Computed values

Q: What does PBEsol give for ordered Mg0.2Cd0.4Hg0.4S [R3m] (at 8 GPa)?
A: The directionally averaged hole effective mass (harmonic mean) is 0.229 m_0.

Task: estimate the r2SCAN-L result for SrMg2Ta2O8 [R3m] (remark: doubtful).
Answer: directionally averaged hole effective mass (harmonic mean) 3.191 m_0

Task: estimate the r2SCAN+D3(BJ) result for C2H18CdN2O12S2 [P-1] (at 1.5 GPa) (remark: doubtful).
Answer: directionally averaged hole effective mass (harmonic mean) 4.076 m_0

Q: What does r2SCAN+D3(BJ) give for CO2 [P42/mnm] (remark: doubtful)?
A: The directionally averaged hole effective mass (harmonic mean) is 3.412 m_0.

Q: What does AK13 give for Ba4Sb2S [I4/mmm]?
A: The directionally averaged hole effective mass (harmonic mean) is 1.200 m_0.

Task: estimate the PBEsol result for ordered Sc0.5Ga0.5N [P3m1] (at 1.5 GPa).
Answer: directionally averaged hole effective mass (harmonic mean) 2.326 m_0

Task: estimate the mTASK result for SnZnCl6 [P312] (remark: doubtful).
Answer: directionally averaged hole effective mass (harmonic mean) 1.276 m_0

Q: What does PBEsol give for calcium metavanadate [C2/m] (-1.5% uniaxial strain along [010]) (remark: doubtful)?
A: The directionally averaged hole effective mass (harmonic mean) is 7.323 m_0.

Q: What does r2SCAN+D3(BJ) give for CH7P7O4 [Pc] (at 3 GPa) (remark: doubtful)?
A: The directionally averaged hole effective mass (harmonic mean) is 1.574 m_0.

Task: estimate the PBEsol result for Sr4N2FCl [R-3m] (remark: doubtful).
Answer: directionally averaged hole effective mass (harmonic mean) 2.542 m_0

Task: estimate the r2SCAN result for Ag2SrTe2 [C2/c].
Answer: directionally averaged hole effective mass (harmonic mean) 0.464 m_0 and total energy with respect to the P-3m1 structure 62.43 meV atom⁻¹

Task: estimate the rMGGAC result for Pb6S2SeTe3 [C2/m] (remark: doubtful).
Answer: directionally averaged hole effective mass (harmonic mean) 0.144 m_0